Compound	Space group	Functional	Result
PuPtH6	R-3m	r²SCAN	wavelength at the reflectance minimum 510 nm; reflectivity at the bottom of the spectral dip 11 %
LaYIr4Si4	P4/mmm	r²SCAN	Fermi-level DOS including spin-orbit effects 0.34 per eV per atom; binding energy per atom relative to free atoms (SOC included) 6.34 eV atom⁻¹